First-principles data

beta-zirconium(IV) molybdate (22-1) surface by r2SCAN (remark: perhaps lowered by a distortion) → surface energy 0.6 J m⁻²